DFT results

Within r2SCAN, ordered AlP$_{0.25}$Sb$_{0.75}$ in #25 (-1% (001) biaxial strain) is found to have a hole mass (harmonic mean over directions) of 0.311 m_e. Within PBEsol, ScGe2TaO6 in Pmm2 is found to have a hole mass (harmonic mean over directions) of 0.638 m_e. Within revPBE, BaSrZr$_{2}$O$_{6}$ (barium strontium zirconium oxide) in #44 (-3% (010) biaxial strain) (remark: doubtful) is found to have a hole mass (harmonic mean over directions) of 2.304 m_e. WMoSTe3 in Pmc21 (+2% biaxial strain in the (001) plane) was studied in vdW-DF-cx, where its hole mass (harmonic mean over directions) equals 1.258 m_e. Sr$_{2}$AlTaO$_{6}$ (strontium aluminum tantalum oxide) in #123 ((110)-plane biaxial strain: +1.5%, cell clamped out of plane) was studied in PBEsol (remark: doubtful), where its hole mass (harmonic mean over directions) equals 1.247 m_e. Within PBE, Cd$_{4}$Zn$_{2}$S$_{3}$Se$_{3}$ in #156 is found to have a hole mass (harmonic mean over directions) of 0.290 m_e. sillimanite (Al$_{2}$SiO$_{5}$) (+3% (100) biaxial strain) was studied in PBEsol (remark: doubtful), where its hole mass (harmonic mean over directions) equals 2.362 m_e and its energy relative to the unstrained cell equals 16.90 meV/atom. Ge2SnSiO8 in Pmmm was studied in PBEsol, where its hole mass (harmonic mean over directions) equals 1.448 m_e. pyrochlore In$_{2}$Ge$_{2}$O$_{7}$ (+1% (110) biaxial strain) was studied in PBE (remark: doubtful), where its hole mass (harmonic mean over directions) equals 1.853 m_e. Within PBEsol, Ta$_{2}$O$_{5}$ (tantalum oxide) in #65 ((001)-plane biaxial strain: +1.6%, cell clamped out of plane) is found to have a hole mass (harmonic mean over directions) of 2.088 m_e. Within GLLB-SC, RbAgO (rubidium silver oxide) in #139 ((100)-plane biaxial strain: -1.5%, cell clamped out of plane) (remark: doubtful) is found to have a hole mass (harmonic mean over directions) of 3.656 m_e. CuAgCl$_{2}$ (copper silver chloride) in #115 was studied in PBE, where its hole mass (harmonic mean over directions) equals 0.686 m_e. Within PBEsol, ordered In$_{0.5}$Ga$_{0.5}$N in #156 is found to have a hole mass (harmonic mean over directions) of 0.141 m_e. TiSi3O8 in P-4m2 (-1% uniaxial strain along [001]) was studied in PBEsol, where its hole mass (harmonic mean over directions) equals 1.531 m_e, its energy relative to the unstrained cell equals 0.403 meV/atom and its uniaxial stress, positive in tension equals -0.637 GPa. Sr$_{2}$HfPbO$_{6}$ (strontium hafnium lead oxide) in #12 was studied in PBEsol (remark: doubtful), where its hole mass (harmonic mean over directions) equals 2.189 m_e. AlB$_{3}$N$_{2}$As$_{2}$ in #8 was studied in r2SCAN, where its hole mass (harmonic mean over directions) equals 0.342 m_e.